Calculations on a Cr atom occupying a Zn lattice site in chalcopyrite zinc silicon arsenide with r2SCAN with HSE06 band edges yield a (0/+1) defect level above the top of the valence band of 0.35 eV, a (0/+1) defect level below the bottom of the conduction band of 1.42 eV, a (-1/0) defect level above the top of the valence band of 1.06 eV and a (-1/0) defect level below the bottom of the conduction band of 0.71 eV. With r2SCAN+U, we obtain for the Ca2 Mn1 O6 W1 (10-1) surface (space group P2_1/c, monoclinic) (top layer O, then O, O and Ca) a specific surface energy of 1.14 J m⁻². With DD-RSH-CAM, we obtain for a F atom occupying a Se lattice site in As3 Ga5 Se3 (space group Pmm2, orthorhombic) (at (0, 0.5, 0.76) on the 1b Wyckoff position) a (-1/+1) defect level above the top of the valence band of 1.42 eV and a (-1/+1) defect level below the bottom of the conduction band of 0.28 eV. With r2SCAN+U, we obtain for the Co1 F8 Y2 (11-1) surface (space group C2/m, monoclinic) (top layer F, then YF, F and F) a specific surface energy of 0.62 J m⁻². With r2SCAN with HSE06 band edges, we obtain for NaCuZrS3 (space group Cmcm) (remark: only lower bounds) a p-type Fermi-level pinning energy relative to the valence band maximum of 0.00 eV and an n-type pinning energy below the conduction band minimum of 0.09 eV. With r2SCAN, we obtain for the (20-1) surface of NiV4S8 (space group C2/m) (ending in S over 2 S, S and 3 V, from the bulk band edges) an electron affinity of 5.86 eV. With r2SCAN, we obtain for the Al8 Ca3 Sr1 (01-12) surface (space group R3m, rhombohedral) (top layer SrCa, then 2 Al and, on the other side, top layer 6 Al, then 2 Ca) an averaged surface energy E_surf of 0.99 J m⁻² and a tensile surface stress averaged over both faces and all in-plane directions of 1.3 N/m. Calculations on the H interstitial in Cd3 S1 Se2 (space group Cc, monoclinic) with DD-RSH-CAM yield a (0/+1) defect level above the top of the valence band of 2.17 eV and a (0/+1) defect level below the bottom of the conduction band of 0.02 eV.